DFT results

| crystal | space group | case | theory | remark | surface energy [J/m2] |
|---|---|---|---|---|---|
| Rb2CdF4(001) | I4/mmm | 20.7 Å film | r2SCAN | - | 0.22 |
| Y5TeSe5(010) | C2/m | 8.6 Å film | PBEsol | - | 0.45 |
| Y3Sc2InN6(100) | C2/m | 10.0 Å film | HSE12 | doubtful: it includes the strain energy of another functional's geometry | 2.51 |
| Ta2VW3 | P4/mmm | (110) surface, 6.7 Å film | PET-OMat-S (machine-learned potential) | - | 2.77 |